DFT results

When triclinic C4H6N2Se4 (P-1, No. 2) (under an applied pressure of 1 GPa) is calculated with HSE06+D3, the calculated band gap is 1.39 eV. When InGa3Al2N6 (C222) (-3% biaxial strain in the (001) plane) is calculated with GW (G₀W₀@PBEsol), the calculated band gap is 3.05 eV. When tetragonal BaBiFSe2 (P4/nmm, No. 129) is calculated with MS2, the calculated band gap is 0.70 eV. We ran HSE06 on orthorhombic BeCdHgS3 (Imm2, No. 44) (at the lattice parameters of BeHgZnS3) and found that its calculated band gap is 2.17 eV. We ran HSE06 on orthorhombic AsMnORh (Pmmn, No. 59) (↑↓↑↓ spin order) and found that its calculated band gap is 0.00 eV. When Ca2AlTaO6 (Fm-3m) is calculated with HSE06, the calculated band gap is 5.19 eV. When Au2CuSb (P4/mmm) (on the lattice of Au2CuBi) is calculated with HSE06, the calculated band gap is 0.00 eV. We ran rSCAN on monoclinic AlCd2Cl4Tl (Cm, No. 8) and found that its calculated band gap is 0.00 eV.